Calculated properties

compound; symmetry; theory; result
EuAu2InO4; #10; r²SCAN; formation energy per atom -1.56 eV/atom
KTiCl3; #194; r2SCAN+rVV10; average volume per atom 24.6 Å3/atom